PBE+U gives a neutral S vacancy (V_S) in MnS [R-3m] (28-atom host supercell) a total spin moment per cell of 0.000 Bohr magnetons and a maximum site-projected spin moment of 4.442 Bohr magnetons.
PBE+D3(BJ) predicts that Bi incorporated on the S sublattice (Bi_S) (next to 4 Zn) in HgS4Zn3 [P-4m2] (+1.2% biaxial strain in the (001) plane (indexed on the ordered cell), 1 in 16) (remark: doubtful) has a total spin moment per cell of 0.333 Bohr magnetons and a maximum site-projected spin moment of 0.177 Bohr magnetons.
LDA+U predicts that a neutral H interstitial in MgV2O6 [C2/m] (27-atom cell) has a total spin moment per cell of 0.999 Bohr magnetons and a maximum site-projected spin moment of 0.972 Bohr magnetons.
GGA-PBE gives Ba incorporated on the Lu sublattice (Ba_Lu) in LuN3Sc2 [C2/m] (site fraction 1/5) (remark: doubtful: the moment doesn't fit the electron count, so bands are partly filled on this k-mesh) a total spin moment per cell of 0.778 Bohr magnetons and a maximum site-projected spin moment of 0.174 Bohr magnetons.
LDA gives Ge incorporated on the In sublattice (Ge_In) in InN3ScY [Imm2] (site fraction 1/5) (remark: doubtful) a total spin moment per cell of 0.407 Bohr magnetons and a maximum site-projected spin moment of 0.092 Bohr magnetons.
rev-vdW-DF2 predicts that a neutral C vacancy in rhombohedral graphite (C) [R-3m] (32-atom cell) (remark: doubtful: the moment doesn't fit the electron count, so bands are partly filled on this k-mesh) has a total spin moment per cell of 0.887 Bohr magnetons and a maximum site-projected spin moment of 0.140 Bohr magnetons.
GGA-PBEsol gives P incorporated on the Se sublattice (P_Se) (site 5 of 6) in Cd2Mg3Se6Zn [Cm] (doped with 5.56% phosphorus) a total spin moment per cell of 0.978 Bohr magnetons and a maximum site-projected spin moment of 0.254 Bohr magnetons.
r²SCAN predicts that neutral H in an interstitial position (H_i) in C2GePb [P-4m2] (32-atom host supercell) has a total spin moment per cell of 0.926 Bohr magnetons and a maximum site-projected spin moment of 0.232 Bohr magnetons.
LDA predicts that a neutral Sb vacancy (V_Sb) in a sheet of BiSbTe3 (20-atom host supercell) (remark: doubtful: the cell, or its vacuum, may be too small for this result) has a total spin moment per cell of 0.023 Bohr magnetons and a maximum site-projected spin moment of 0.004 Bohr magnetons.
GGA-PBE gives a neutral Li vacancy (V_Li) (site 1 of 2) in Li2NbO6Ta [R3] (40-atom host supercell) a total spin moment per cell of 0.999 Bohr magnetons and a maximum site-projected spin moment of 0.072 Bohr magnetons.
HSE gives Nb incorporated on the Sn sublattice (Nb_Sn) (next to 6 S) in SSeSn [P3m1] (site fraction 1/8) (remark: doubtful) a total spin moment per cell of 0.000 Bohr magnetons and a maximum site-projected spin moment of 0.000 Bohr magnetons.
PBE+D3 predicts that Br incorporated on the S sublattice (Br_S) in In4SSe2Te [P3m1] (site fraction 1/4) (remark: doubtful) has a total spin moment per cell of 0.002 Bohr magnetons and a maximum site-projected spin moment of 0.000 Bohr magnetons.